First-principles data

When Zr2Sn3S10 (space group P-3m1) is calculated with LDA, the directionally averaged hole effective mass (harmonic mean) is 0.928 m0.
When Zn<sub>2</sub>PbCs<sub>2</sub>Se<sub>3</sub>S (space group Cm) is calculated with rev-vdW-DF2, the directionally averaged hole effective mass (harmonic mean) is 1.009 m0.
When NbAg<sub>3</sub>Se<sub>2</sub>Te<sub>2</sub> (space group Cmm2) is calculated with LDA, the directionally averaged hole effective mass (harmonic mean) is 0.506 m0.
We ran PBEsol on LiAlC (space group F-43m) and found that its directionally averaged hole effective mass (harmonic mean) is 0.424 m0, its G<sub>Hill</sub> is 138.8 GPa, its isotropic Young's modulus in the Voigt–Reuss–Hill (VRH) scheme is 309.5 GPa, its elastic stiffness c11 is 368.6 GPa and its elastic stiffness c12 is 16.69 GPa.
We ran r2SCAN+D4 on GaAu<sub>2</sub>BS<sub>4</sub> (space group I-4) and found that its directionally averaged hole effective mass (harmonic mean) is 0.744 m0.
We ran r2SCAN on Ga3B4P7 (space group R3m) and found that its directionally averaged hole effective mass (harmonic mean) is 0.297 m0.
When GaB<sub>3</sub>N<sub>4</sub> (space group P-43m) is calculated with mBEEF, the directionally averaged hole effective mass (harmonic mean) is 0.643 m0 and the E<sub>mix</sub> (ref. BN and GaN, both F-43m) is 346.9 meV per atom.
When K<sub>4</sub>SeS<sub>3</sub> (space group P3m1) is calculated with LDA, the directionally averaged hole effective mass (harmonic mean) is 0.928 m0.
When AlScYN<sub>3</sub> (space group P3m1) is calculated with r2SCAN, the directionally averaged hole effective mass (harmonic mean) is 0.437 m0.
We ran PBEsol on MgSiPSb (space group Cc) (remark: doubtful) and found that its directionally averaged hole effective mass (harmonic mean) is 0.258 m0.
When TiSrF<sub>6</sub> (space group R-3) is calculated with mBEEF (remark: doubtful), the directionally averaged hole effective mass (harmonic mean) is 6.774 m0.
When ScC<sub>3</sub>O<sub>6</sub>H<sub>3</sub> (space group R3m) is calculated with LDA (remark: doubtful), the directionally averaged hole effective mass (harmonic mean) is 1.477 m0.